Simulation summary

Al1 B1 Ga1 In1 P4 (Pm, #6) by PBEsol0 (remark: doubtful: it includes the strain energy of another functional's geometry) → energy of mixing ΔE_mix (reference states: InGa2AlP4 and InB2AlP4, both in space group Amm2) 23.26 meV per atom